DFT results

- Ti3AsN in Cmcm: PBEsol rigidity modulus 107 GPa, Young's modulus (Y) 269 GPa
- tetragonal ordered AlSb₀.₅P₀.₅ in #122: HSE06 average volume per atom 24.5 Å³ per atom
- orthorhombic ScRuAl in #63: r2SCAN rigidity modulus 56 GPa, Young's modulus (Y) 147 GPa
- tetragonal La₂Pt₄ZnSi₃ in #115, (112)-oriented surface: r2SCAN (remark: on (112), S next to La and Pt, H to La, Pt and Zn) adsorption energy ΔE_ads of H₂S dissociated into neighboring fragments, calculated with r2SCAN -1.49 eV